DFT results

HSE predicts that IrCu3Al2 [Cmmm, orthorhombic] (remark: without LO-TO splitting) has a highest-frequency Γ mode without LO–TO splitting of 343 cm-1.
GGA-PBEsol predicts that CaYAg2Ge2 [P-3m1, trigonal] (remark: without LO-TO splitting) has a highest-frequency Γ mode without LO–TO splitting of 204 cm-1.
PET-MAD-S 1.6 (machine-learned potential) predicts that Ag4Al3 [Immm, orthorhombic] ((001) biaxial strain, ε = -1%) has a strain energy of 1.105 meV/atom and an average of the two in-plane principal stresses (tension taken as positive) of -1.034 GPa.
HSE predicts that LaYTl2S4 [P2/m, monoclinic] ((001) biaxial strain, ε = +2.4%) has a computed smallest direct gap of 2.650 eV.
GGA-PBEsol predicts that Ba3Sc2O7 [I4/mmm, tetragonal] has a c33 of 187.3 GPa, a c44 of 40.55 GPa, a ν_VRH of 0.295, a longitudinal acoustic velocity (polycrystalline average) of 5.649 km s⁻¹, a transverse sound velocity vt of the polycrystalline aggregate of 3.046 km s⁻¹ and a ΘD (elastic) of 407.6 K.
SevenNet-0 (machine-learned potential) predicts that Sc4S3O5 [Cm] has a compression modulus of 61 GPa.
r2SCAN+rVV10 predicts that MnCr2SnO6 [R3, rhombohedral] has an average volume per atom of 10.6 Å^3/atom.
LDA gives ZnLaAg2 [R-3m, rhombohedral] a density of states within about 0.2 eV of the Fermi energy of 0.691 states/eV per atom and a Fermi velocity averaged over the Fermi surface of 5.031 10⁵ m/s.
GFN1-xTB (tight binding) predicts that ordered In0.25Ga0.75P0.75As0.25 [R3m, rhombohedral] ((0001) biaxial strain, ε = -1.5%) has an average volume per atom of 22.9 Å^3/atom.
OFR2 predicts that ordered Hf0.25Zr0.75C [Pm-3m, cubic] (lattice parameters set to HfNb3C4 values) has a density of states within about 0.2 eV of the Fermi energy of 0.129 states/eV per atom.
MACE-MPA-0 (machine-learned potential) gives Pb3ZnSeTe3 [Cm, monoclinic] (remark: without LO-TO splitting) a highest-frequency Γ mode without LO–TO splitting of 189 cm-1.
HSE predicts that BaAuAs2 [Cmcm, orthorhombic] has a computed Eg of 0.00 eV.
GGA-PBEsol predicts that WZr3Si3Ge [Pm] has a ρ of 7.694 g/cc, a mean distance to the closest neighbouring atom of 2.558 Å, a cell length a of 5.178 Å, a length of lattice vector b of 3.749 Å, a unit-cell parameter c of 7.298 Å and a β (conventional cell) of 110.6 degrees.
GGA-PBEsol gives Ba2SrNa [Pmmm, orthorhombic] (lattice parameters set to Ba2SrCa values) a bulk resistivity at room temperature of 50.9 uOhm cm.
r²SCAN gives KAgSe [P4/nmm] (+3.6% shear strain between [001] and [110]) a wavenumber of the lowest-lying optical phonon at the Brillouin zone centre (negative if imaginary) of 41.49 cm-1.
GGA-PBEsol gives BaS3 [Aea2, orthorhombic] (uniaxial [010] strain of +1.2%) a strain energy of 0.370 meV/atom and a uniaxial stress (tension positive) of 0.378 GPa.
r²SCAN predicts that ordered Hg0.25Zn0.75Se0.25Te0.5S0.25 [Pm, monoclinic] has an average volume per atom of 26.1 Å^3/atom.
B1WC predicts that ordered Cd0.25Mg0.75S0.25Te0.75 [R3m, rhombohedral] has an average volume per atom of 30.3 Å^3/atom.
evGW0@r2SCAN gives BSi2As [I-42d, tetragonal] ((001) biaxial strain, ε = -0.75%) a computed Eg of 0.66 eV.
rVV10 gives TiSTe [P-6m2, hexagonal] (at 4.5 gigapascals) an average volume per atom of 21.4 Å^3/atom.
r²SCAN predicts that Cd2STe [P3m1] has a wavenumber of the lowest-lying optical phonon at the Brillouin zone centre (negative if imaginary) of 23.25 cm-1.
HSE predicts that MgTiRuIr [Imm2, orthorhombic] has a computed Eg of 0.00 eV.
HSE predicts that HfZrN2 [I41/amd] has a density of states within about 0.2 eV of the Fermi energy of 0.262 states/eV per atom.
rVV10 predicts that ordered MoTe0.5Se1.5 [C2/m, monoclinic] has a direction-averaged hole mass mh (harmonic mean) of 1.210 m₀, a G_VRH of 28.68 GPa, an E_VRH of 71.13 GPa, a Γ-point frequency of the computational cell's topmost phonon branch of 315.9 cm-1 and a ν_VRH of 0.240.
vdW-DF3-opt1 predicts that Ba2SrBr6 [P-62m, hexagonal] has a formation energy of -2.56 eV atom⁻¹.
r2SCAN+rVV10 predicts that La2PtCu3 [Pmm2, orthorhombic] has an average volume per atom of 20.8 Å^3/atom.
SevenNet-l3i5+D3(BJ) (machine-learned potential) gives BaSbAsO6 [P312, trigonal] a compression modulus of 97 GPa.
r²SCAN predicts that ZrGeO4 [Cmmm, orthorhombic] has a wavenumber of the lowest-lying optical phonon at the Brillouin zone centre (negative if imaginary) of 131.6 cm-1.
LDA predicts that ordered In0.75Ga0.25Sb [P-4m2, tetragonal] has a wavenumber of the lowest-lying optical phonon at the Brillouin zone centre (negative if imaginary) of 35.60 cm-1.
GGA-PBEsol predicts that ScZn3AlO6 [R3m] has a conduction-band effective mass of 0.32 m₀.
PET-OMAD-S (machine-learned potential) predicts that ordered Cd0.75Hg0.25Te [P3m1, trigonal] has an average volume per atom of 34.4 Å^3/atom.
SevenNet-0 (machine-learned potential) gives MnNiCu2 [I4/mmm, tetragonal] (lattice parameters set to MnPtCu2 values) (remark: without LO-TO splitting) a highest-frequency Γ mode without LO–TO splitting of 175 cm-1.